Simulation summary

- substrate-free HfO2 film 6 cation layers thick, cut parallel to the (101) plane of the tetragonal P42/nmc crystal, indexed on a 3.6 × 3.6 × 5.2 Å cell, bare, doped with 1 La for Hf and 1 interstitial H per 45 Å² cell, dopants in the second cation layer: LDA on r2SCAN+rVV10 geometries (remark: not checked against measurements; the doped film is only metastable) E_sol vs. La2O3 (hexagonal, consumed), H2O (consumed) and HfO2 (monoclinic, released) -0.561 eV per La, change in vacuum-level offset upon doping (face nearer the dopants minus far face) 0.08 eV